DFT-PBE predicts that D022 Ni$_3$Ta in #139 has a density of states within about 0.2 eV of the Fermi energy of 0.390 states/eV per atom and an average band velocity magnitude at E$_F$ of 4.244 10⁵ m/s.

DFT (LDA) predicts that PbGe$_2$C in #156 has a density of states within about 0.2 eV of the Fermi energy of 0.466 states/eV per atom and an average band velocity magnitude at E$_F$ of 7.067 10⁵ m/s.

AM05 gives fcc iron (remark: not the ground state) a density of states within about 0.2 eV of the Fermi energy of 1.778 states/eV per atom, an average band velocity magnitude at E$_F$ of 3.531 10⁵ m/s, a spin polarization P close to the Fermi level of -6.94 % and a largest on-site spin moment of 0.485 μ_B. Measurements on it find an ordered moment of 0.7 μB (γ, for Fe, neutron diffraction).

optB88-vdW gives 1T-chromium disulfide a density of states within about 0.2 eV of the Fermi energy of 0.637 states/eV per atom, an average band velocity magnitude at E$_F$ of 2.882 10⁵ m/s, a spin polarization P close to the Fermi level of 81.62 % and a largest on-site spin moment of 2.325 μ_B.

DFT-PBEsol gives Mo$_3$Hf$_2$C$_5$ in #166 (+2% (0001) biaxial strain) a density of states within about 0.2 eV of the Fermi energy of 0.467 states/eV per atom, a strain energy E$_s$ of 13.29 meV per atom and an average in-plane stress (σ$_{xx}$ + σ$_{yy}$)/2 (tensile > 0) of 5.515 GPa.

DFT (LDA) predicts that BiIn$_2$Ag$_2$ in #8 (remark: doubtful: it relaxed to a cell whose proportions differ from the given one's by over 8%) has a density of states within about 0.2 eV of the Fermi energy of 0.360 states/eV per atom.

DFT-PBEsol gives Ni$_2$GeSi in #26 (remark: doubtful) a density of states within about 0.2 eV of the Fermi energy of 0.255 states/eV per atom.

DFT (LDA) predicts that NiPt$_3$GeSi$_3$ in #6 (+3% strain along [001], no Poisson relaxation) has a density of states within about 0.2 eV of the Fermi energy of 0.314 states/eV per atom.

DFT-PBEsol predicts that Sn$_4$InPdY$_2$ in #123 (+3% strain along [110], no Poisson relaxation) has a density of states within about 0.2 eV of the Fermi energy of 0.508 states/eV per atom, a strain energy E$_s$ of 6.461 meV per atom and a tension-positive uniaxial stress of 2.933 GPa.

DFT-PBE gives HfMoN2 in P-3m1 (remark: doubtful) a density of states within about 0.2 eV of the Fermi energy of 0.285 states/eV per atom and an average band velocity magnitude at E$_F$ of 3.461 10⁵ m/s.

DFT-PBEsol gives Ru2Si in P-62m (at 5 GPa) a density of states within about 0.2 eV of the Fermi energy of 0.720 states/eV per atom.

DFT-PBEsol gives Mn$_2$PI in #166 (remark: not the ground state) a density of states within about 0.2 eV of the Fermi energy of 0.717 states/eV per atom, an average band velocity magnitude at E$_F$ of 2.460 10⁵ m/s, a spin polarization P close to the Fermi level of -30.78 % and a largest on-site spin moment of 2.588 μ_B.